| Formula | Space group | Theory | Mean shortest distance from B to any other atom [Å] |
|---|---|---|---|
| La2B3C | Amm2 | DFT-r2SCAN | 1.485 |